interstitial H near the interface of amorphous Al2O3 on amorphous InGa3Zn2O8, 4.0 Å into the amorphous InGa3Zn2O8 from interface 1, bonded to 1 O at charge +1, bonded to 1 Ga + 1 Zn at charge -1 by HSE (remark: one site in one model) => total spin magnetisation in charge state 0 1 μ_B, nearest-neighbor distance of the H atom, to Ga, charge state 0 1.681 Å, IAO partial charge on H (charge state 0) -0.32 e, maximum on-site spin moment from Hirshfeld partitioning, on O, charge state 0 0.84 μ_B
C on Se's site in free-standing monolayer WSe2 (2H) under 2% biaxial tension by HSE (remark: such sites, shapes and spins missed their lab check) => net magnetic moment from spin at q = 0 0.0 μ_B, separation between the C atom and its closest neighbour, W, for q = 0 2.04 Å, Bader charge on C (q = 0) -1.09 e, net magnetic moment from spin at q = -1 1 μ_B, separation between the C atom and its closest neighbour, W, for q = -1 2.04 Å, Bader charge on C (q = -1) -1.15 e
V_O near the interfaces of SiO2 on the two polar faces of 4H-SiC, 3.8 Å deep in a-SiO2 on C-face 4H-SiC (000-1), interface 2, 2 Si neighbours by HSE (remark: one site in one model) => total spin magnetisation in charge state +1 1 μ_B, nearest Si–Si spacing across the vacancy for q = +1 5.04 Å, maximum on-site spin moment from Hirshfeld partitioning, on Si, charge state +1 0.70 μ_B
O vacancy defect near the interface of an amorphous Al2O3 film with a β-Ga2O3(-201) substrate, interface 2, depth 3.4 Å into a-Al2O3, 3 aluminum neighbors by HSE (remark: one site in one model) => total spin magnetisation in charge state +1 1 μ_B, nearest Al–Al spacing across the vacancy for q = +1 3.19 Å, maximum on-site spin moment from Hirshfeld partitioning, on Al, charge state +1 0.36 μ_B
interstitial H near the interface of h-BN on monolayer MoS2, 3.6 Å into the h-BN from interface 2, bonded to 1 N at charge +1, bonded to 2 B at charge -1 by HSE06+D3(BJ) (remark: one site in one model) => total spin magnetisation in charge state 0 1 μ_B, nearest-neighbor distance of the H atom, to B, charge state 0 1.383 Å, IAO partial charge on H (charge state 0) 0.12 e, maximum on-site spin moment from Hirshfeld partitioning, on H, charge state 0 0.30 μ_B
Pt substituting for Mo in free-standing monolayer 2H-MoTe2 by HSE (remark: the spin is unsure; may be a broken-symmetry spin state; such sites, shapes and spins missed their lab check) => net magnetic moment from spin at q = +2 0.0 μ_B, net magnetic moment from spin at q = +1 1 μ_B, net magnetic moment from spin at q = 0 0.0 μ_B, net magnetic moment from spin at q = -1 1 μ_B
a vacancy of Se beside a vacancy of Se in the same plane in free-standing monolayer 1T-ZrSe2 by HSE (remark: the spin is unsure; may be a broken-symmetry spin state; a carrier spreads over the cell; such sites, shapes and spins missed their lab check) => net magnetic moment from spin at q = 0 0.0 μ_B
Sn on B's site beside Cl on N's site in free-standing monolayer h-BN by HSE (remark: such sites, shapes and spins missed their lab check) => net magnetic moment from spin at q = +1 0.0 μ_B, separation between the Sn atom and its closest neighbour, N, for q = +1 2.05 Å, Bader charge on Sn (q = +1) 1.25 e, separation between the Cl atom and its closest neighbour, B, for q = +1 1.90 Å, Bader charge on Cl (q = +1) -0.70 e, net magnetic moment from spin at q = 0 1 μ_B
one N atom on pristine 2D SiO2 (freestanding hexagonal bilayer), activated complex for permeation by rev-vdW-DF2 on r2SCAN+rVV10 geometries => net spin magnetisation 3 μ_B
an O vacancy near the interface of amorphous Al2O3 on amorphous SiO2, 0.5 Å into the amorphous SiO2 from interface 1, at a site bonded to 1 Al + 1 Si by HSE (remark: one site in one model) => total spin magnetisation in charge state +2 0.00 μ_B, shortest Si-Al distance across the vacancy in charge state +2 4.39 Å
a Ge dangling bond (backed by two O and one Ge) with added H near the interface of GeO2 on Ge(001) (model 2), 1.2 Å into the amorphous GeO2 from interface 1 by HSE (remark: one site in one model) => total spin magnetisation in charge state 0 0.00 μ_B
near-interface O vacancy in Si2N2O/Si(001), interface 2, depth 2.3 Å into a-Si2N2O, 2 silicon neighbors by HSE (remark: one site in one model) => total spin magnetisation in charge state 0 0.00 μ_B, nearest Si–Si spacing across the vacancy for q = 0 2.38 Å
an O vacancy with added N near the interface of amorphous HfO2 on amorphous In2O3, 5.4 Å into the amorphous HfO2 from interface 1 by HSE (remark: one site in one model) => total spin magnetisation in charge state 0 1 μ_B, nearest-neighbor distance of the N atom, to Hf, charge state 0 2.02 Å, IAO partial charge on N (charge state 0) -0.64 e, maximum on-site spin moment from Hirshfeld partitioning, on N, charge state 0 0.73 μ_B
a Si dangling bond (backed by two Si and one O) near the interface of ZrO2/SiO2 on Si(001), 0.6 Å into the Si from interface 1, the upper (001) face of Si against SiO2 by HSE (remark: one site in one model) => total spin magnetisation in charge state -1 0.00 μ_B, nearest-neighbor distance of the Si atom, to O, charge state -1 1.739 Å, IAO partial charge on Si (charge state -1) 0.17 e
interstitial O near the a-Al2O3/a-InGaZnO4 interface, inside the amorphous Al2O3 film, 5.0 Å off interface 2, 0 state bonded to 2 aluminum and 1 oxygen, -2 state bonded to 3 aluminum by HSE (remark: one site in one model) => total spin magnetisation in charge state 0 0.00 μ_B, nearest-neighbor distance of the O atom, to O, charge state 0 1.437 Å, IAO partial charge on O (charge state 0) -0.43 e
oxygen vacancy (V_O) close to the interface between amorphous Al2O3 and amorphous In3GaZn2O8, distance to interface 2 = 0.6 Å, in a-In3GaZn2O8, nearest neighbors 1 × Al, 1 × Ga, 1 × In by HSE (remark: one site in one model) => total spin magnetisation in charge state +2 0.00 μ_B, shortest Ga-In distance across the vacancy in charge state +2 3.52 Å
a Si vacancy near the interface of Si4O5N2 on Si(001), 0.6 Å into the Si from interface 2, at a site bonded to 2 O + 2 Si by HSE (remark: one site in one model; the carrier is trapped on other atoms nearby; a charge may be bound only by the small cell) => total spin magnetisation in charge state +1 1 μ_B, shortest O-Si distance across the vacancy in charge state +1 1.57 Å, maximum on-site spin moment from Hirshfeld partitioning, on Si, charge state +1 0.49 μ_B
Si dangling bond (two Si and one O back bonds) near the interface of Al-doped HfO2/SiO2/Si(001), distance from interface 4 0.5 Å, within Si, underside (001) face adjoining SiO2 by HSE (remark: one site in one model) => total spin magnetisation in charge state -1 0.00 μ_B, nearest-neighbor distance of the Si atom, to O, charge state -1 1.71 Å, IAO partial charge on Si (charge state -1) 0.21 e
Si vacancy near the interface of coherently strained Si0.75Ge0.25 on a Si(001) substrate, 4.8 Å into Si from interface 1, 4-fold Si-coordinated site by HSE (remark: one site in one model) => total spin magnetisation in charge state +2 0.00 μ_B, nearest Si–Si spacing across the vacancy for q = +2 3.86 Å
freestanding 1T-HfSe2 monolayer with one F adatom by HSE (remark: a carrier spreads over the cell; such sites, shapes and spins missed their lab check) => net magnetic moment from spin at q = 0 1 μ_B, separation between the F atom and its closest neighbour, Hf, for q = 0 1.92 Å, vertical distance of F above the outermost atomic plane, charge 0 1.15 Å, Bader charge on F (q = 0) -0.72 e
K adatom on a freestanding 2H-WS2 monolayer by HSE (remark: such sites, shapes and spins missed their lab check) => net magnetic moment from spin at q = +1 0.0 μ_B, separation between the K atom and its closest neighbour, S, for q = +1 3.25 Å, vertical distance of K above the outermost atomic plane, charge +1 2.67 Å, Bader charge on K (q = +1) 0.93 e
interstitial H near the monoclinic HfO2(001)/amorphous SiO2 interface, 0.6 Å into the monoclinic HfO2 from interface 2, bonded to 1 O at charge +2, bonded to 1 Hf + 1 Si at charge -1 by HSE (remark: one site in one model; its depth differs with its charge) => total spin magnetisation in charge state -1 0.00 μ_B, nearest-neighbor distance of the H atom, to Si, charge state -1 1.505 Å, IAO partial charge on H (charge state -1) -0.23 e
oxygen vacancy (V_O) close to the interface between amorphous HfO2 and amorphous InGa3Zn2O8, distance to interface 2 = 0.7 Å, in a-InGa3Zn2O8, nearest neighbors 1 × Ga, 1 × Hf, 1 × Zn by HSE (remark: one site in one model) => total spin magnetisation in charge state +2 0.00 μ_B, shortest Zn-Hf distance across the vacancy in charge state +2 3.27 Å
Y on Mo's site beside a vacancy of S in free-standing monolayer 2H-MoS2 by HSE (remark: the spin is unsure; may be a broken-symmetry spin state; such sites, shapes and spins missed their lab check) => net magnetic moment from spin at q = +1 0.0 μ_B